A Hf atom (bonded to 3 N and 5 C, and to O of the surface) of intact adsorbed HfCp(NMe2)3 on (0001) face of ruthenium with 25% of its hcp hollows filled by oxygen in a 2×2 superstructure (0.99 nm⁻² coverage) was studied in r2SCAN+rVV10, where its minimum Hf–N bond length equals 2.08 Å, its d_max(Hf–N) equals 2.36 Å, its minimum Hf–C bond length equals 2.51 Å, its d_max(Hf–C) equals 2.57 Å, its Hf–O(surf) bond length equals 2.16 Å and its height above the topmost non-hydrogen atom of the adsorbate-free surface equals 2.1 Å.